Simulation summary

TiNbCo2Pt2Al2 (space group Pmmm, orthorhombic), (1+1) SL by r2SCAN -> mean Nb–neighbor distance (12 nearest neighbors) 2.727 Å